{"compound": "Sr4In3Al", "space_group": "Pmm2", "method": "r2SCAN", "electronic density of states near the Fermi level (within about 0.2 eV) [states/eV per atom]": 0.529}
{"compound": "Zr6PdSe2", "space_group": "P-62m", "method": "r²SCAN+SOC", "electronic density of states near the Fermi level (within about 0.2 eV) [states/eV per atom]": 0.513}
{"compound": "La₂CuAu₃Pb₄", "space_group": "P-4m2, #115", "method": "LDA", "remark": "doubtful", "electronic density of states near the Fermi level (within about 0.2 eV) [states/eV per atom]": 0.384}
{"compound": "Ba2FePbO6", "space_group": "Fm-3m", "system": "at 6 GPa", "method": "PBEsol", "remark": "not the ground state", "electronic density of states near the Fermi level (within about 0.2 eV) [states/eV per atom]": 0.199, "spin polarisation near the Fermi level [%]": -57.21, "largest local magnetic moment (spin contribution) [Bohr magnetons]": 2.578}
{"compound": "Mg₄In₄Ga", "space_group": "Cm, #8", "method": "OFR2", "electronic density of states near the Fermi level (within about 0.2 eV) [states/eV per atom]": 0.408}
{"compound": "AuCuFe₂O₄", "space_group": "P-6m2, #187", "method": "PBEsol", "remark": "doubtful: it relaxed to a cell whose proportions differ from the given one's by over 8%", "electronic density of states near the Fermi level (within about 0.2 eV) [states/eV per atom]": 0.865, "spin polarisation near the Fermi level [%]": -90.66, "largest local magnetic moment (spin contribution) [Bohr magnetons]": 1.013}
{"compound": "MoCr₂Ge", "space_group": "Ama2, #40", "system": "at 6 GPa", "method": "r2SCAN", "electronic density of states near the Fermi level (within about 0.2 eV) [states/eV per atom]": 0.646}
{"compound": "BaCaScTiO₆", "space_group": "F-43m, #216", "method": "HSE06", "electronic density of states near the Fermi level (within about 0.2 eV) [states/eV per atom]": 0.442}
{"compound": "ordered ZrS₁.₅Se₀.₅", "space_group": "Fmm2, #42", "system": "at 12 GPa", "method": "r2SCAN", "electronic density of states near the Fermi level (within about 0.2 eV) [states/eV per atom]": 0.394}
{"compound": "ordered Sn₀.₆Si₀.₄", "space_group": "R-3m, #166", "system": "under biaxial strain of +1% in the (0001) plane", "method": "vdW-DF-C09", "electronic density of states near the Fermi level (within about 0.2 eV) [states/eV per atom]": 0.044, "strain energy Es [meV/atom]": 2.071, "average in-plane stress (σxx + σyy)/2 (tensile > 0) [GPa]": 1.168}
{"compound": "LaRhGa", "space_group": "P-62m, #189", "method": "PBEsol", "electronic density of states near the Fermi level (within about 0.2 eV) [states/eV per atom]": 0.826}
{"compound": "Ca₂Ir₄CdSi₃", "space_group": "P-4m2, #115", "method": "vdW-DF3-opt2", "electronic density of states near the Fermi level (within about 0.2 eV) [states/eV per atom]": 0.327}